Formula; System; Theory; Remark; Change in apparent activation energy relative to the clean surface, both measured from the gas phase [eV]
the reaction H2* + F* → HF* + H* on Ir(211) precovered with 14.6 F per nm²; 1.09 nm² cell; rev-vdW-DF2; "this method missed its lab check on clean surfaces' barriers; the layer has a lower arrangement that the search missed; the layer rearranges into a higher form than its reference, and a lower one may exist; the clean surface's value is doubtful; the clean surface was searched harder than the layer; it binds differently on the clean surface; the top lies below the separated reactants or products"; 1.30
reaction SiH3N(CH3)2* → N(CH3)2* + SiH3* on Si-terminated PtSi(011) (axes b < a < c) precovered with 3.8 CH2CHCH2 per nm²; 1.58 nm² cell; RPBE//rev-vdW-DF2; it binds differently on the clean surface; 1.35
reaction MoO2(acac)2* → MoO2(acac)* + acac* on Mo(110) precovered with 1.1 acac per nm²; 1.75 nm² cell, acac: acetylacetonate; rev-vdW-DF2; "this method missed its lab check on clean surfaces' barriers; the barrier may be far too high, as the path may not begin at the reactant's lowest pose; the search may have missed a lower arrangement of the layer; the clean surface's value is doubtful"; 0.27
Nb(CH3)3Cl2* dissociation into Nb(CH2)(CH3)2Cl2* and H* on Si-terminated NbSi2(10-12) with 5.2 preadsorbed I atoms per nm²; 1.53 nm² cell; r2SCAN+rVV10//rev-vdW-DF2; "the same calculation in rev-vdW-DF2 missed its lab check on clean surfaces' barriers; it binds differently on the clean surface"; 1.75
reaction Al(CH3)2Cl* → Al(CH3)Cl* + CH3* on Al/Sc-terminated Al3Sc(111) precovered with 2.5 (MeCp) per nm²; 2.03 nm² cell; r2SCAN+rVV10//rev-vdW-DF2; "the same calculation in rev-vdW-DF2 missed its lab check on clean surfaces' barriers; the surface itself rearranges; the layer rearranges into a higher form than its reference, and a lower one may exist; may include a further rebuilding of the surface; the clean surface's cell may differ in width"; 0.66
reaction Si2H6* → SiH3SiH2* + H* on Si-terminated MnP-type RhSi(011) (axes b < a < c) precovered with 12.6 Si per nm²; 1.58 nm² cell; rev-vdW-DF2; "this method missed its lab check on clean surfaces' barriers; the search may have missed a lower arrangement of the layer; the clean surface was searched harder than the layer; it binds differently on the clean surface"; 0.75
the reaction Al(CH3CH(CH2)CH3)3* → Al(CH3CH(CH2)CH3)2* + CH3CH(CH2)CH3* on Al/Ni-terminated NiAl(110) precovered with 1.2 acac per nm²; 1.64 nm² cell, acac: acetylacetonate; RPBE//rev-vdW-DF2; "the saddle has no imaginary mode on a rigid slab; the clean surface's value is doubtful; the top lies below the separated reactants or products"; 0.38
the reaction SiCH3* → CH3* + Si* on Si-terminated TaSi2(10-12) precovered with 11.8 Si per nm²; 1.53 nm² cell; rev-vdW-DF2; "this method missed its lab check on clean surfaces' barriers; the barrier may be too high, as the path starts above the reactants' lowest state"; 0.54